DFT results

bare (0001) face of ruthenium, reaction [C4H9S]* + MoO2Cl2 → Cl* + [C4H9S]MoO2Cl* at a full inhibitor layer of butanethiol (bound by BuSH → C4H9S* + ½ H2; 5.7 per nm²), 1.57 nm² surface unit cell / optB88-vdW//r2SCAN+rVV10 (remark: not checked against measurements; the separated products may be too high) / reaction energy (from the separated reactants to the separated products): 1.41 eV
reaction star-C4* → CCC* + C* on Ni/Si-terminated NiSi(111), star-C4: three bare carbon atoms around a fourth / rev-vdW-DF2 (remark: not checked against measurements; the surface itself rearranges) / reaction energy (each species adsorbed separately): -0.83 eV